Computed values

Task: estimate the r²SCAN+rVV10 result for Ce1 Rb2 S6 Sc2 (space group C2/m) (at 300 K).
Answer: frequency at 50% cumulative lattice thermal conductivity for 100 nm grains 60 cm^-1 and frequency at 90% cumulative lattice thermal conductivity for 100 nm grains 187 cm^-1

Task: estimate the DFT (r2SCAN) result for La2 O4 Zn1 (space group Pnma) (at 300 K).
Answer: frequency at 50% cumulative lattice thermal conductivity for 100 nm grains 55 cm^-1 and frequency at 90% cumulative lattice thermal conductivity for 100 nm grains 162 cm^-1

Q: What does r²SCAN+U give for Fe1 O5 Sc1 Sr2 (space group Cmc2₁) (at 600 K)?
A: The frequency at 50% cumulative lattice thermal conductivity for 100 nm grains is 82 cm^-1 and the frequency at 90% cumulative lattice thermal conductivity for 100 nm grains is 289 cm^-1.

Q: What does DFT (r2SCAN) give for Be1 Mg1 P4 Si2 (space group I4̄) (at 300 K)?
A: The frequency at 50% cumulative lattice thermal conductivity for 100 nm grains is 120 cm^-1 and the frequency at 90% cumulative lattice thermal conductivity for 100 nm grains is 239 cm^-1.

Task: estimate the r²SCAN+rVV10 result for Be1 Ge1 Sb2 (space group I4̄2d) (at 300 K).
Answer: frequency at 50% cumulative lattice thermal conductivity for 100 nm grains 66 cm^-1 and frequency at 90% cumulative lattice thermal conductivity for 100 nm grains 113 cm^-1

Q: What does r²SCAN+U give for Hf1 Mn1 O8 Sb2 (space group Cmmm) (at 300 K)?
A: The frequency at 50% cumulative lattice thermal conductivity for 100 nm grains is 109 cm^-1 and the frequency at 90% cumulative lattice thermal conductivity for 100 nm grains is 277 cm^-1.

Q: What does r²SCAN+rVV10 give for Al5 Cu1 Te8 (space group C2) (at 600 K)?
A: The frequency at 50% cumulative lattice thermal conductivity for 100 nm grains is 39 cm^-1 and the frequency at 90% cumulative lattice thermal conductivity for 100 nm grains is 83 cm^-1.

Task: estimate the r²SCAN+U result for CoAsO4 (space group I41md) (at 300 K).
Answer: frequency at 50% cumulative lattice thermal conductivity for 100 nm grains 161 cm^-1 and frequency at 90% cumulative lattice thermal conductivity for 100 nm grains 342 cm^-1

Q: What does r²SCAN+U give for Mg8 Mn3 O11 (space group R3̄m) (at 300 K)?
A: The frequency at 50% cumulative lattice thermal conductivity for 100 nm grains is 213 cm^-1 and the frequency at 90% cumulative lattice thermal conductivity for 100 nm grains is 378 cm^-1.

Task: estimate the DFT (r2SCAN) result for B1 S3 Tb1 (space group Pna2₁) (at 600 K).
Answer: frequency at 50% cumulative lattice thermal conductivity for 100 nm grains 44 cm^-1 and frequency at 90% cumulative lattice thermal conductivity for 100 nm grains 95 cm^-1

Q: What does DFT (r2SCAN) give for Co1 Ge1 Li2 S4 (space group Pc) (at 300 K)?
A: The frequency at 50% cumulative lattice thermal conductivity for 100 nm grains is 65 cm^-1 and the frequency at 90% cumulative lattice thermal conductivity for 100 nm grains is 133 cm^-1.

Task: estimate the r²SCAN+rVV10 result for Ba2MnAs2 (space group Ibam) (at 600 K).
Answer: frequency at 50% cumulative lattice thermal conductivity for 100 nm grains 41 cm^-1 and frequency at 90% cumulative lattice thermal conductivity for 100 nm grains 94 cm^-1

Q: What does DFT (r2SCAN) give for Ge1 Si64 (space group P4̄3m) (at 300 K)?
A: The frequency at 50% cumulative lattice thermal conductivity for 100 nm grains is 155 cm^-1 and the frequency at 90% cumulative lattice thermal conductivity for 100 nm grains is 292 cm^-1.

Task: estimate the DFT (r2SCAN) result for Hf2 O6 Ti1 (space group P4₂/mnm) (at 300 K).
Answer: frequency at 50% cumulative lattice thermal conductivity for 100 nm grains 92 cm^-1 and frequency at 90% cumulative lattice thermal conductivity for 100 nm grains 267 cm^-1

Task: estimate the r²SCAN+rVV10 result for Mg2 Sb3 Sr2 (space group C2/m) (at 600 K).
Answer: frequency at 50% cumulative lattice thermal conductivity for 100 nm grains 47 cm^-1 and frequency at 90% cumulative lattice thermal conductivity for 100 nm grains 94 cm^-1

Task: estimate the DFT (r2SCAN) result for F9 Ir2 Pd1 (space group P321) (at 300 K).
Answer: frequency at 50% cumulative lattice thermal conductivity for 100 nm grains 46 cm^-1 and frequency at 90% cumulative lattice thermal conductivity for 100 nm grains 89 cm^-1